First-principles data

* a-Al₂O₃ with OH coverage of 7.2 nm⁻², C atom (in a molecule with no bond to the surface; bonded to 3 H and C) of intact adsorbed Pt(MeCp)Me3, surface coverage 0.90 nm⁻²: PBEsol ΔSCF on r²SCAN+rVV10 geometries (remark: not checked against measurements; one small patch, and a learned potential made the glass; the surface is metastable, as it has a lower form) core-level C 1s binding-energy shift (relative to C bonded to 3 H and C in gaseous Pt(MeCp)Me3) -1.24 eV
* hydroxylated monoclinic HfO₂(1̄11) surface (2.3 terminal OH/nm², 2.3 bridging OH/nm²), C atom (in C9H17HfN2O3; bonded to H, 2 C and Hf; C-C 1.38 to 1.42 Å, C-Hf 2.52 Å) of the adsorbed product of the step O-Hf(C5H5)(NMe2)2* + O3 → O-Hf(NMe2)2(C5H5O3)* (earlier: HfCp(NMe2)3 binds at O-H and loses NMe2 as HNMe2), surface coverage 0.76 nm⁻²: HSE06 ΔSCF on r²SCAN+rVV10 geometries (remark: not checked against measurements; the product may have lower forms) C 1s ΔBE relative to C bound to H, 2 C and Hf in gaseous CpHf[N(CH3)2]3 0.26 eV
* 4H-SiC in P6₃mc, As_Si–Cl_C, 4H polytype, charge +2, on the Si site with 4 C at 1.89 to 1.90 Å and the C site with 4 Si at 1.89 Å, atom: C with 3 Si at 1.88 to 1.91 Å and 1 As at 1.91 Å, 1.9 Å from the defect: HSE06 ΔSCF on r²SCAN geometries (remark: such values missed their lab check) C 1s XPS chemical shift vs. the equivalent site in the defect-free crystal 1.22 eV, C 1s core-level binding energy shift relative to the average over C sites in the perfect crystal 1.19 eV
* (101) face of alpha-cristobalite SiO₂ carrying 4.9 hydroxyls per square nanometre as single silanols, C atom (in C12H31AlN3; bonded to 3 H and C; 1.6 Å above the adsorbate-free surface's top heavy atom; one of 3 alike) of reacted Al(NEt2)3 (turned into C12H31AlN3 (with H from the slab, on O)), surface coverage 0.61 nm⁻²: r²SCAN ΔSCF on r²SCAN+rVV10 geometries (remark: not checked against measurements; other products may be lower) core-level C 1s binding-energy shift (relative to C bonded to 3 H and C in gaseous Al(NEt2)3) -0.10 eV